Computed values

* Y$_3$AuZn$_2$ in P4/mmm: PET-OMat-S (machine-learned potential) bulk elastic modulus 64 GPa
* Ti$_3$Ni$_2$ in P4/mmm: PBEsol bulk elastic modulus 157 GPa
* Au$_5$Ga$_2$Pb$_2$ in C2/m: PBEsol bulk elastic modulus 86 GPa
* Fe$_3$Co$_2$Ni$_5$ in P2/m: EAM (force field) bulk elastic modulus 157 GPa
* ordered Hf$_{0.5}$Zr$_{0.5}$S$_3$ in Pm: rev-vdW-DF2 bulk elastic modulus 43 GPa
* AgAuSn$_2$Sb$_2$ in P-4m2: HSE06 bulk elastic modulus 62 GPa
* InAl4As2Sb3 in R3m: PBEsol bulk elastic modulus 56 GPa
* Hf$_2$TiRu$_4$Al in Pmmm: HSE06 bulk elastic modulus 223 GPa
* LaYNiCu in F-43m: PBEsol bulk elastic modulus 76 GPa
* Zr$_3$Ti$_2$Zn in P4/mmm: PET-MAD-S 1.6 (machine-learned potential) bulk elastic modulus 87 GPa
* Ca$_3$Y$_3$AsP$_2$S$_3$ in Cm: HSE06 bulk elastic modulus 68 GPa
* Y$_3$Zn$_2$Ga in P4/mmm: PBEsol bulk elastic modulus 69 GPa
* ordered Hf$_{0.25}$Ti$_{1.75}$TaFe in C2/m: MACE-MPA-0 (machine-learned potential) bulk elastic modulus 159 GPa
* magnesium telluride (MgTe) in P4$_2$/mnm: PET-MAD-S 1.6+D3(BJ) (machine-learned potential) (remark: doubtful: the cell is unstable against strain in DFT) bulk elastic modulus 34 GPa
* BaAgSi in P213: PET-MAD-S 1.6 (machine-learned potential) bulk elastic modulus 48 GPa
* Co$_2$CdSi in Cmmm: SevenNet-0 (machine-learned potential) bulk elastic modulus 186 GPa
* MgAl$_2$Se$_4$ in I-42m: PBEsol bulk elastic modulus 39 GPa
* ordered Hf$_{0.5}$Zr$_{1.5}$Pt$_2$GaBi in C2: PET-OMAD-S (machine-learned potential) bulk elastic modulus 136 GPa
* BaCa$_2$Mg$_9$ in R-3m: MACE-MPA-0 (machine-learned potential) bulk elastic modulus 27 GPa
* BaSr$_2$TeS$_2$ in Cc: HSE12s bulk elastic modulus 42 GPa
* FePtCu$_2$ in I-4m2: EAM (force field) bulk elastic modulus 155 GPa
* Na3GaI4 in I4/mmm: PBEsol bulk elastic modulus 18 GPa
* HfPd$_5$Al in P4/mmm: PET-MAD-S 1.6 (machine-learned potential) bulk elastic modulus 140 GPa
* In$_4$SiCS$_2$ in I-42m: PBEsol bulk elastic modulus 68 GPa